RPBE run on Cl diffusion along the Σ17 (410)[001] symmetric tilt grain boundary in fcc Cu (remark: the same calculation in r2SCAN missed its lab check) finished: energy change on segregation from the lowest-energy site in bulk Cu (negative if energetically favourable) = -1.39 eV